orthorhombic cobalt monoboride in Pnma, #62 by rVV10 => Co spin magnetic moment m$_{s}$ 0.00 Bohr magnetons
bromellite (beryllium monoxide), on the r2SCAN structure by r²SCAN with independent particles and r²SCAN's gap, at long wavelengths => index of refraction 1.71, n$_{max}$ − n$_{min}$ 0.0143 [experimental value: refractive index = 1.719 (bromellite (wurtzite type), at 589 nm), size of the birefringence = 0.015 (bromellite, at 589 nm)]